DFT results

Bi3 P1 Sb4 Sr4 in No. 107 | MACE-MPA-0 (machine-learned potential) | maximum phonon frequency at Γ (simulation cell): 303.3 cm-1
Ni3 Pd1 Pt2 Si3 in No. 38 | SevenNet-l3i5 (machine-learned potential) | maximum phonon frequency at Γ (simulation cell): 400.6 cm-1 | Pd4Pt2Si3–Ni4Pt2Si3 mixing energy (Amm2 endmembers as reference): 65.22 meV per atom